Computed values

r2SCAN+rVV10 predicts that non-polar orthorhombic HfO2 (space group Pbcn) doped with 9.38 cat.% Cd and charge-balanced by oxygen vacancies on 4.69% of oxygen sites (stress-free, one quasi-random Hf29Cd3O61 cell) has a mean Cd charge state from Bader partitioning, positive for electron loss of 1.33 e, a mean Hf charge state from Bader partitioning, positive for electron loss of 2.72 e and a mean O charge state from Bader partitioning, positive for electron loss of -1.36 e.
r2SCAN+rVV10 predicts that Cd-substituted polar orthorhombic Hf0.5Zr0.5O2 with Cd on 9.38% of cation sites and 4.69% of the O sites vacant to compensate it (stress-free, one quasi-random Zr15Hf14Cd3O61 cell) (remark: the polar phase is strongly distorted; a more distorted form of the stress-free polar phase is lower) has a mean Cd charge state from Bader partitioning, positive for electron loss of 1.35 e, a mean Hf charge state from Bader partitioning, positive for electron loss of 2.72 e, a mean Zr charge state from Bader partitioning, positive for electron loss of 2.69 e and a mean O charge state from Bader partitioning, positive for electron loss of -1.35 e.
r2SCAN+rVV10 gives non-polar orthorhombic HfO2 (space group Pbcn) doped with 3.12 cat.% Cd and charge-balanced by oxygen vacancies on 1.56% of oxygen sites (stress-free, one quasi-random Hf31CdO63 cell) a mean Cd charge state from Bader partitioning, positive for electron loss of 1.33 e, a mean Hf charge state from Bader partitioning, positive for electron loss of 2.73 e and a mean O charge state from Bader partitioning, positive for electron loss of -1.37 e.
r2SCAN+rVV10 predicts that Hf0.5Zr0.5O2 + 3.12 at.% Cd (cation basis), orthorhombic Pbca, antipolar, with 1.56% of O sites empty to balance the dopant charge (stress-free, one quasi-random Zr16Hf15CdO63 cell) has a mean Cd charge state from Bader partitioning, positive for electron loss of 1.33 e, a mean Hf charge state from Bader partitioning, positive for electron loss of 2.73 e, a mean Zr charge state from Bader partitioning, positive for electron loss of 2.69 e and a mean O charge state from Bader partitioning, positive for electron loss of -1.35 e.
r2SCAN+rVV10 gives ZrO2 + 6.25 at.% Cd (cation basis), orthorhombic Pbca, antipolar, with 3.12% of O sites empty to balance the dopant charge (stress-free, one quasi-random Zr30Cd2O62 cell) a mean Cd charge state from Bader partitioning, positive for electron loss of 1.32 e, a mean Zr charge state from Bader partitioning, positive for electron loss of 2.68 e and a mean O charge state from Bader partitioning, positive for electron loss of -1.34 e.
DFT (r2SCAN) predicts that a random zinc-blende Cd0.75Mg0.25Te alloy has a mean QTAIM (Bader) charge of Cd of 0.62 e, a mean QTAIM (Bader) charge of Mg of 1.60 e and a mean QTAIM (Bader) charge of Te of -0.87 e.